4H-SiC [P63mc], Mg on Si's site next to Si on C's site, on the quasi-cubic site of C and the quasi-cubic site of Si, net spin 0 μB at charge 0 and 1 μB at charge -1
functional: DD-r²SCAN
remark: such values missed their lab check
vertical emission energy for radiative capture of an electron by the defect in charge state 0: 1.59 eV
vertical excitation energy from the defect level to the CBM, initial charge state -1: 2.31 eV
vertical emission energy for radiative capture of a hole by the defect in charge state -1: 1.19 eV
E_abs for hole photoemission to the valence band from q = 0 (vertical): 1.91 eV

monoclinic HfO2 [P21/c], In on Hf's site next to Nb on Hf's site, net spin 0 μB at charge 0 and 1 μB at charge -1
functional: DFT-r2SCAN
remark: the host also self-traps holes; such energies were too low in their lab check
vertical emission energy for radiative capture of a hole by the defect in charge state -1: 2.54 eV
E_abs for hole photoemission to the valence band from q = 0 (vertical): 4.21 eV

monoclinic zirconium(IV) oxide [P21/c, monoclinic], point defect Sn_{Zr}, total magnetic moment 0 μB for q = 0 and 1 μB for q = -1
functional: HISS
remark: one charge is never the lowest (negative U); the host also self-traps holes; such values missed their lab check
vertical emission energy for radiative capture of a hole by the defect in charge state -1: 3.90 eV

ordered Hf0.5Zr0.5O2 [Pc, monoclinic], Ta_{Hf}–H_{i} complex, total magnetic moment 0 μB for q = +2 and 1 μB for q = +1
functional: HISS
remark: one charge is never the lowest (negative U); the pair isn't bound at some charges; such values missed their lab check
vertical emission energy for radiative capture of an electron by the defect in charge state +2: 0.52 eV
vertical excitation energy from the defect level to the CBM, initial charge state +1: 2.57 eV

cubic yttrium sesquioxide, point defect Sb_{Y}, Y site with O coordination number 6 and average bond distance 2.28 Å, supercell moment 1 μB for charge -3, 0 μB for charge -4
functional: HISS
remark: it has rearranged away from the named sites; one charge is never the lowest (negative U); the same atoms are lower as another defect; the host also self-traps holes; such values missed their lab check
vertical emission energy for radiative capture of a hole by the defect in charge state -4: 4.65 eV

quartz (silicon(IV) oxide) [P3221, trigonal], F_{O}–V_{O} complex, net magnetization 0 μB (q = +3), 1 μB (q = +2), metastable geometry for q = +3
functional: DFT-r2SCAN
remark: one charge is never the lowest (negative U); the pair isn't bound at some charges; an unsure charge correction; such energies were too low in their lab check
vertical emission energy for radiative capture of an electron by the defect in charge state +3: 3.35 eV
E_abs for hole photoemission to the valence band from q = +3 (vertical): 3.26 eV

gallium mononitride (GaN), Ca_{Ga}–P_{N} complex, net magnetization 1 μB (q = +2), 0 μB (q = +1), metastable geometry for q = +2
functional: HISS
remark: it has rearranged away from the named sites; one charge is never the lowest (negative U); such values missed their lab check
vertical emission energy for radiative capture of an electron by the defect in charge state +2: 2.91 eV
E_abs for hole photoemission to the valence band from q = +2 (vertical): 1.14 eV

rutile (titanium(IV) oxide), point defect Tc_{Ti}, total magnetic moment 3 μB for q = 0 and 2 μB for q = -1
functional: DFT-r2SCAN
remark: one charge would lose its carrier to a band; depends on the cell's size; the host also self-traps holes; such energies were too low in their lab check
vertical emission energy for radiative capture of a hole by the defect in charge state -1: 1.49 eV